| Formula | Symmetry | Method | Mean atomic volume [Å³/atom] |
|---|---|---|---|
| Zr₄CoNi | No. 67 | r2SCAN | 18.3 |